First-principles data

| formula | case | functional | remark | result |
|---|---|---|---|---|
| a-Si3N4 surface bearing 4.3 NH2 groups and 4.3 NH groups per nm² | (1-ethyl-1,4-cyclohexadiene)(ethylbenzene)ruthenium adsorbed on a full inhibitor layer of acetic acid (bound by AcOH + NH2* → C2H3O2* + NH3; 4.3 per nm²), less one molecule per cell,, surface cell area 1.16 nm² | transition-state theory on optB88-vdW//r2SCAN+rVV10 | not checked against measurements; crowded by its periodic images; one patch of a glass that a learned potential made; the slab has a lower form; with estimated vibrations | molecular desorption activation energy from the local Arrhenius slope at 250 °C 1.18 eV; log10 of the molecular desorption rate constant in s⁻¹ at 150 °C 5.0; log10 of the molecular desorption rate constant in s⁻¹ at 250 °C 7.7; log10 of the molecular desorption rate constant in s⁻¹ at 350 °C 9.5 |
| bare W(110) slab | MoO2Cl2 adsorbed on a full inhibitor layer of aniline (bound by aniline → C6H6N* + ½ H2; 2.0 per nm²), less one molecule per cell,, surface cell area 1.48 nm² | transition-state theory on r2SCAN+rVV10 | not checked against measurements; with estimated vibrations | molecular desorption activation energy from the local Arrhenius slope at 400 °C 4.86 eV; log10 of the desorption prefactor of the molecularly adsorbed species in s⁻¹ at 400 °C 18.0; log10 of the molecular desorption rate constant in s⁻¹ at 250 °C -28.9; log10 of the molecular desorption rate constant in s⁻¹ at 400 °C -18.4; log10 of the molecular desorption rate constant in s⁻¹ at 550 °C -11.8 |
| methylated amorphous SiO2 with 2.8 Si-CH3/nm² and 1.4 OH/nm² (model of SiOCH) | bis(cyclopentadienyl)ruthenium adsorbed, surface cell area 1.45 nm² | transition-state theory on optB88-vdW//r2SCAN+rVV10 | not checked against measurements; one patch of a glass that a learned potential made; the slab may have a lower form | molecular desorption activation energy from the local Arrhenius slope at 250 °C 0.77 eV; log10 of the molecular desorption rate constant in s⁻¹ at 150 °C 7.3; log10 of the molecular desorption rate constant in s⁻¹ at 250 °C 9.1; log10 of the molecular desorption rate constant in s⁻¹ at 350 °C 10.3; log10 of the molecular desorption rate constant in s⁻¹ at 450 °C 11.1 |
| TiN(111) + 1 ML O (next-layer N sites) + 1/3 ML H (on O) | bis(dimethylamino)dimethylsilane adsorbed, surface cell area 0.93 nm² | transition-state theory on optB88-vdW//r2SCAN+rVV10 | not checked against measurements | molecular desorption activation energy from the local Arrhenius slope at 250 °C 1.26 eV; log10 of the molecular desorption rate constant in s⁻¹ at 150 °C 3.8; log10 of the molecular desorption rate constant in s⁻¹ at 250 °C 6.7; log10 of the molecular desorption rate constant in s⁻¹ at 350 °C 8.6; log10 of the molecular desorption rate constant in s⁻¹ at 450 °C 10.0 |
| a-HfO2 slab with 6.7 surface OH per nm² | (cyclopentadienyl)tris(dimethylamido)hafnium adsorbed on a full inhibitor layer of pyrrole (bound by pyrrole + OH* → C4H4N* + H2O; 3.3 per nm²), less one molecule per cell,, surface cell area 1.19 nm² | transition-state theory on optB88-vdW//r2SCAN+rVV10 | not checked against measurements; one patch of a glass that a learned potential made; with estimated vibrations | molecular desorption activation energy from the local Arrhenius slope at 250 °C 1.54 eV; log10 of the molecular desorption rate constant in s⁻¹ at 150 °C 0.8; log10 of the molecular desorption rate constant in s⁻¹ at 250 °C 4.3; log10 of the molecular desorption rate constant in s⁻¹ at 350 °C 6.7 |
| bare Mo(110) slab | MoO2Br2 adsorbed on a full inhibitor layer of aniline (bound by aniline → C6H6N* + ½ H2; 2.6 per nm²), surface cell area 1.54 nm² | transition-state theory on r2SCAN+rVV10 | not checked against measurements; the adsorbed precursor has a lower state, perhaps behind a barrier; the inhibitors move aside, over an unknown barrier; with estimated vibrations | molecular desorption activation energy from the local Arrhenius slope at 400 °C 1.29 eV; log10 of the desorption prefactor of the molecularly adsorbed species in s⁻¹ at 400 °C 18.2; log10 of the molecular desorption rate constant in s⁻¹ at 250 °C 5.8; log10 of the molecular desorption rate constant in s⁻¹ at 400 °C 8.6; log10 of the molecular desorption rate constant in s⁻¹ at 550 °C 10.3 |
| bare Ru(0001) slab | bis(ethylcyclopentadienyl)ruthenium adsorbed on a full inhibitor layer of diethyl sulfide (bound by Et2S → C2H5S* + C2H5*; 2.5 per nm²), surface cell area 1.57 nm² | transition-state theory on rev-vdW-DF2//r2SCAN+rVV10 | not checked against measurements; with estimated vibrations | molecular desorption activation energy from the local Arrhenius slope at 250 °C 0.60 eV; log10 of the molecular desorption rate constant in s⁻¹ at 150 °C 11.1; log10 of the molecular desorption rate constant in s⁻¹ at 250 °C 12.5 |
| bare Cu(111) | H2O adsorbed on a full inhibitor layer of pivalic acid (bound by tBuCOOH → C5H9O2* + ½ H2; 3.4 per nm²), 1.48 nm² cell | transition-state theory on rev-vdW-DF2//r2SCAN+rVV10 | r2SCAN+rVV10 missed its lab check on layers' densities and losses | molecular desorption activation energy from the local Arrhenius slope at 250 °C 0.88 eV; log10 of the molecular desorption rate constant in s⁻¹ at 150 °C 6.3; log10 of the molecular desorption rate constant in s⁻¹ at 250 °C 8.3; log10 of the molecular desorption rate constant in s⁻¹ at 350 °C 9.6; log10 of the molecular desorption rate constant in s⁻¹ at 450 °C 10.6 |